Q: What does r2SCAN+rVV10 give for cubic RbF(100) on rhombohedral RbPrSe2(10-14), lattice match 2?
A: The work per unit area to separate the interface into two free surfaces is 0.399 J/m^2, the d_min (film–substrate) is 2.37 Å and the interfacial dipole shift is -2.41 eV.

Q: What does r2SCAN+rVV10 give for P42/mnm RuO2(110) on Fm-3m VN(100)?
A: The work per unit area to separate the interface into two free surfaces is 2.27 J/m^2, the d_min (film–substrate) is 1.80 Å and the work function of RuO2 minus that of VN is 1.83 eV.

Q: What does r2SCAN+rVV10 give for 1L-GaTe supported on VTe2?
A: The unrelaxed work of separation W_sep is 0.230 J/m^2, the height of the monolayer above the substrate surface is 3.84 Å, the WF of the contact is 4.82 eV and the E_vac(with sheet) − E_vac(without sheet) is -0.102 eV.

Task: estimate the r2SCAN+rVV10 with HSE06 band edges result for a cubic BaZrO3(110)/rhombohedral LaSb5O12(10-14) stack.
Answer: hole barrier from BaZrO3 into LaSb5O12 0.626 eV and electron barrier from LaSb5O12 into BaZrO3 0.601 eV

Q: What does r2SCAN+rVV10 give for I4/mmm TiH2(101) on F-43m BeS(110) (remark: this method failed a lab check: work of separation)?
A: The work per unit area to separate the interface into two free surfaces is 0.439 J/m^2.

Q: What does r2SCAN+rVV10 give for trigonal SnS2(0001) on tetragonal BiOF(001)?
A: The work per unit area to separate the interface into two free surfaces is 0.291 J/m^2, the d_min (film–substrate) is 2.97 Å and the interfacial dipole shift is -0.0107 eV.

Q: What does r2SCAN+rVV10 with HSE06 band edges give for a rhombohedral KPrO2(10-14)/rhombohedral RbNdO2(10-14) stack (remark: 4f levels left out)?
A: The hole barrier from KPrO2 into RbNdO2 is 0.0294 eV and the electron barrier from RbNdO2 into KPrO2 is 0.265 eV.

Q: What does r2SCAN+rVV10 give for trigonal Sc2C(01-11) on β-SiB3(010) (remark: this method failed a lab check: work of separation)?
A: The work per unit area to separate the interface into two free surfaces is 3.00 J/m^2.

Q: What does DFT-r2SCAN give for ZnGaTiN3 in Cc?
A: The total magnetic moment per atom is 0.00 μ_B/atom.

Q: What does r2SCAN with HSE06 band edges give for the Er/SiGe(100) contact (remark: 4f levels left out)?
A: The n-type SBH is 0.249 eV and the p-type SBH is 0.786 eV.

Q: What does DFT-r2SCAN give for ThMg2Si2 in P4/mmm?
A: The total magnetic moment per atom is 0.00 μ_B/atom.

Task: estimate the DFT-r2SCAN result for the (310) surface of Ti3MoN in Pm-3m.
Answer: surface energy per unit area 2.35 J/m^2